Computed values

Q: What does PBEsol give for TaRh4In3 [Pmmn]?
A: The cell volume per atom is 16.1 Å^3/atom.